With PBEsol, we obtain for NiWMo2 (space group Cmm2) a d_max from Ni to its first coordination shell of 3.219 Å. Calculations on Co2NiSi6 (space group Immm) (at 10 GPa) with PBE yield a d_max from Ni to its first coordination shell of 2.308 Å and a relative volume change of -5.014 %. With PBEsol, we obtain for Pt2Mo-type Ni2V (-2% [010] uniaxial strain) a d_max from Ni to its first coordination shell of 2.527 Å and an average transverse strain of 0.901 %. Calculations on B33 NiZr (space group Cmcm) with PBEsol yield a d_max from Ni to its first coordination shell of 2.747 Å. With PBEsol, we obtain for SnAuNi2 (space group Cmcm) a d_max from Ni to its first coordination shell of 2.804 Å. With r²SCAN, we obtain for Ti2Ni2GeSi (space group P21/m) (-1% biaxial strain in the (010) plane) a d_max from Ni to its first coordination shell of 2.949 Å and an out-of-plane strain normal to (010) of 0.928 %. With PBE, we obtain for NiSi (nickel monosilicide) (space group Pmmn) (+2.4% (001) biaxial strain) a d_max from Ni to its first coordination shell of 2.714 Å and an out-of-plane strain normal to (001) of -1.173 %. Calculations on NiCrAs2Se6 (space group C2) (at 2 GPa) with rev-vdW-DF2 yield a d_max from Ni to its first coordination shell of 2.425 Å and a relative volume change of -4.861 %.